Calculated properties

bct Sn [I4/mmm]; r2SCAN+rVV10, calibrated; isomer shift of ¹¹⁹Sn: 2.93 mm/s
Li2CdSnS4 [Pmn21]; r2SCAN+rVV10, calibrated; isomer shift of ¹¹⁹Sn: 1.26 mm/s